First-principles data

- InTeI in P21/c, 2D form, 1 layer: r2SCAN+rVV10 VBM depth below vacuum 6.1 eV